1. non-crystalline Hf–Al–Zr–Sc–O (12.9 at.% Hf, 10 at.% Al, 8.2 at.% Zr, 4.7 at.% Sc and 64.2 at.% O): r2SCAN with HSE06's shift (remark: a learned potential made the glass) calculated optical band gap E_g from the Tauc plot 5.41 eV, refractive index at 633 nm 2.048
2. non-crystalline Si–Al–O–N (31.4 at.% Si, 8.9 at.% Al, 26.9 at.% O and 32.8 at.% N): r2SCAN with HSE06's shift (remark: a learned potential made the glass) calculated optical band gap E_g from the Tauc plot 5.08 eV, refractive index at 633 nm 1.831
3. non-crystalline Sn–Zr–Zn–O (21.8 at.% Sn, 10.2 at.% Zr, 2 at.% Zn and 66 at.% O): r2SCAN with HSE06's shift (remark: a learned potential made the glass) calculated optical band gap E_g from the Tauc plot 3.31 eV, refractive index at 633 nm 2.066
4. non-crystalline Si–Ba–Al–O–N (30.4 at.% Si, 10.9 at.% Ba, 2.2 at.% Al, 19.8 at.% O and 36.8 at.% N): r2SCAN with HSE06's shift (remark: a learned potential made the glass) calculated optical band gap E_g from the Tauc plot 4.00 eV, refractive index at 633 nm 1.888
5. amorphous Hf61Ta33Al6 oxide: r2SCAN with HSE06's shift (remark: a learned potential made the glass) calculated optical band gap E_g from the Tauc plot 4.99 eV, refractive index at 633 nm 2.090
6. non-crystalline Al–Ti–O (35.3 at.% Al, 3.9 at.% Ti and 60.8 at.% O): r2SCAN with HSE06's shift (remark: a learned potential made the glass) calculated optical band gap E_g from the Tauc plot 4.36 eV, refractive index at 633 nm 1.761
7. amorphous Hf36La36Ta28 oxide: r2SCAN with HSE06's shift (remark: a learned potential made the glass) calculated optical band gap E_g from the Tauc plot 5.05 eV, refractive index at 633 nm 2.071
8. non-crystalline Sn–Zr–Zn–In–O (12.9 at.% Sn, 10.3 at.% Zr, 7.7 at.% Zn, 5.9 at.% In and 63.1 at.% O): r2SCAN with HSE06's shift (remark: a learned potential made the glass) calculated optical band gap E_g from the Tauc plot 3.24 eV, refractive index at 633 nm 2.079
9. non-crystalline GeAsSbSe (atomic ratio Ge:As:Sb:Se = 27:13:20:40): r2SCAN with HSE06's shift (remark: a learned potential made the glass; this method failed a lab check: Tauc gap, between like materials) calculated optical band gap E_g from the Tauc plot 0.812 eV
10. non-crystalline Hf–Y–Al–Ti–O (17.3 at.% Hf, 12.6 at.% Y, 4 at.% Al, 2.2 at.% Ti and 63.9 at.% O): r2SCAN with HSE06's shift (remark: a learned potential made the glass) calculated optical band gap E_g from the Tauc plot 4.64 eV, refractive index at 633 nm 2.028
11. amorphous Hf53Zr47 oxynitride with 25% N: r2SCAN with HSE06's shift (remark: a learned potential made the glass) calculated optical band gap E_g from the Tauc plot 3.59 eV, refractive index at 633 nm 2.361
12. non-crystalline La–Hf–Al–Y–O (16.7 at.% La, 9.9 at.% Hf, 8.4 at.% Al, 3 at.% Y and 62 at.% O): r2SCAN with HSE06's shift (remark: a learned potential made the glass) calculated optical band gap E_g from the Tauc plot 5.46 eV, refractive index at 633 nm 1.980
13. non-crystalline Si–Mg–Al–O (24.5 at.% Si, 7.3 at.% Mg, 4.8 at.% Al and 63.4 at.% O): r2SCAN with HSE06's shift (remark: a learned potential made the glass) calculated optical band gap E_g from the Tauc plot 6.28 eV, refractive index at 633 nm 1.509
14. non-crystalline Si–Li–Al–Sr–O (20.3 at.% Si, 9.3 at.% Li, 6.1 at.% Al, 4.9 at.% Sr and 59.3 at.% O): r2SCAN with HSE06's shift (remark: a learned potential made the glass) calculated optical band gap E_g from the Tauc plot 6.36 eV, refractive index at 633 nm 1.561
15. amorphous Si56B25Ge10Li9 oxide: r2SCAN with HSE06's shift (remark: a learned potential made the glass) calculated optical band gap E_g from the Tauc plot 6.44 eV, refractive index at 633 nm 1.499
16. non-crystalline Al–Zr–Si–Hf–O (16.6 at.% Al, 10.8 at.% Zr, 5.4 at.% Si, 3.2 at.% Hf and 63.9 at.% O): r2SCAN with HSE06's shift (remark: a learned potential made the glass) calculated optical band gap E_g from the Tauc plot 5.52 eV, refractive index at 633 nm 1.868
17. non-crystalline Ti–Hf–O (18.3 at.% Ti, 15 at.% Hf and 66.7 at.% O): r2SCAN with HSE06's shift (remark: a learned potential made the glass) calculated optical band gap E_g from the Tauc plot 4.17 eV, refractive index at 633 nm 2.294
18. non-crystalline Si–Ca–O–N (36.8 at.% Si, 5.5 at.% Ca, 15 at.% O and 42.7 at.% N): r2SCAN with HSE06's shift (remark: a learned potential made the glass) calculated optical band gap E_g from the Tauc plot 5.00 eV, refractive index at 633 nm 1.902
19. amorphous Si77Sr23 oxynitride with 73% N: r2SCAN with HSE06's shift (remark: a learned potential made the glass) calculated optical band gap E_g from the Tauc plot 4.33 eV, refractive index at 633 nm 1.901
20. non-crystalline Sn–Si–Ge–O (16.7 at.% Sn, 10 at.% Si, 6.7 at.% Ge and 66.7 at.% O): r2SCAN with HSE06's shift (remark: a learned potential made the glass) calculated optical band gap E_g from the Tauc plot 3.21 eV, refractive index at 633 nm 1.801
21. non-crystalline Si–P–Ge–O (21.8 at.% Si, 7.4 at.% P, 2.9 at.% Ge and 67.9 at.% O): r2SCAN with HSE06's shift (remark: a learned potential made the glass) calculated optical band gap E_g from the Tauc plot 6.14 eV, refractive index at 633 nm 1.499
22. non-crystalline Si–B–Zr–O (23.3 at.% Si, 5.5 at.% B, 5.5 at.% Zr and 65.8 at.% O): r2SCAN with HSE06's shift (remark: a learned potential made the glass) calculated optical band gap E_g from the Tauc plot 5.83 eV, refractive index at 633 nm 1.557
23. non-crystalline Si–Ge–Mg–O (17.9 at.% Si, 10.4 at.% Ge, 7.5 at.% Mg and 64.2 at.% O): r2SCAN with HSE06's shift (remark: a learned potential made the glass) calculated optical band gap E_g from the Tauc plot 5.29 eV, refractive index at 633 nm 1.576
24. non-crystalline SiSe (atomic ratio Si:Se = 45:55): r2SCAN with HSE06's shift (remark: a learned potential made the glass; this method failed a lab check: Tauc gap, between like materials) calculated optical band gap E_g from the Tauc plot 2.23 eV